First-principles data

orthorhombic perovskite LaGaO3; SevenNet-l3i5 (machine-learned potential); enthalpy of formation -2.68 eV atom⁻¹
Hf5Ti2C3N4 (R3m, rhombohedral); r²SCAN; enthalpy of formation -1.55 eV atom⁻¹
MgHfZn2 (Fm-3m, cubic); r²SCAN; enthalpy of formation -0.15 eV atom⁻¹
KIrF6 (R-3m, rhombohedral); mBEEF (remark: doubtful: it includes the strain energy of another functional's geometry); enthalpy of formation -2.05 eV atom⁻¹